DFT results

r²SCAN gives intermetallic YNi4Pt in F-43m, cubic a plasma frequency of 3.21 eV, a rms Fermi velocity of 2.20 ×10⁵ m/s, a resistivity times mean free path of 12.4 ×10⁻¹⁶ Ω m² and a spin polarisation of current of 0.0 %.
r²SCAN+rVV10 predicts that In2NCl2 in C2/m, monoclinic has a calculated band gap of 1.30 eV.
r²SCAN+U gives Zn3Ni2Mn4O12 (zinc nickel manganese oxide) in C2/c, monoclinic an electron density of states mass of 0.36 m_e, an effective density of conduction states at 300 K of 5.5e+18 per cm³, a distance to the next conduction band of its spin of 0.25 eV, a distance to the conduction bottom of the other spin of 1.31 eV, a hole mass of 6.4 m_e and a hole density of states mass of 5.1 m_e.
r²SCAN gives AlTiTaO6 (aluminum titanium tantalum oxide) in P42nm, tetragonal a field gradient Vzz (Al) of 0.63 ×10²¹ V/m², a field gradient's asymmetry (Al) of 0.59, a quadrupole coupling size (Al) of 2.22 MHz, a highest NQR line (Al) of 0.629 MHz, a field gradient Vzz (Ti) of 1.84 ×10²¹ V/m² and a field gradient's asymmetry (Ti) of 0.95.